[PBEsol+U] ScAlSi2 (space group P-3m1): near-Fermi-level density of states (DOS, window half-width ≈ 0.2 eV) = 0.271 states/eV per atom
[DFT-HSE06] CuAl2-type In2Ag: near-Fermi-level density of states (DOS, window half-width ≈ 0.2 eV) = 0.326 states/eV per atom